Calculated properties

Formula & System & Theory & Remark & E$_{FS}$^seg, bulk NiAl substitutional site to NiAl fracture surface (negative if bound) [eV] \\
\hline
Si substituting for Ni at the coincidence interface of NiAl(110) with N-terminated wurtzite AlN(000-1) & one solute atom per 0.93 nm², matched at 8:11 surface cells, rotated by 12.4°, AlN strained by 3.7% and -2.7% & r²SCAN & not checked against measurements; an idealized interface, with no sites tried inside the AlN; the conductor would break within itself first & -2.89 \\